First-principles data

When Pd2CuIn (Fm-3m, cubic) is calculated with r²SCAN, the formation energy is -0.4 eV per atom.
When U2Cu4P5 (I4/mmm, tetragonal) is calculated with PBEsol, the formation energy is -0.5 eV per atom.
We ran r²SCAN on ordered Cd0.375Zn0.625S0.75Te0.25 (P3m1, trigonal) and found that its formation energy is -0.8 eV per atom.
When BaAg2SiSe2Te2 (Fmm2, orthorhombic) is calculated with HSE06, the formation energy is -0.8 eV per atom.
We ran PBEsol on Ba2Rh2Zn (Immm, orthorhombic) and found that its formation energy is -0.3 eV per atom.
When Hf5Ga2Si3 (R-3m) is calculated with r²SCAN, the formation energy is -0.4 eV per atom.
We ran PET-OMat-S (machine-learned potential) on ordered SnS0.75Se0.25 (Pmm2, orthorhombic) (remark: doubtful: it includes the strain energy of another functional's geometry) and found that its formation energy is -0.4 eV per atom.
When Cd2ZnS2Se (Imm2) is calculated with LDA (remark: doubtful: it includes the strain energy of another functional's geometry), the formation energy is -0.7 eV per atom.
We ran SevenNet-l3i5 (machine-learned potential) on NaAlSiTe4 (I-4, tetragonal) and found that its formation energy is -0.4 eV per atom.
When MoTiSe4 (Cmmm) is calculated with OFR2, the formation energy is -0.7 eV per atom.
We ran HSE06 on Zr2FeIr2CoGa2 (P-4m2, tetragonal) and found that its formation energy is -0.7 eV per atom.
When NbAg2 (P6/mmm, hexagonal) is calculated with LDA, the formation energy is 0.2 eV per atom.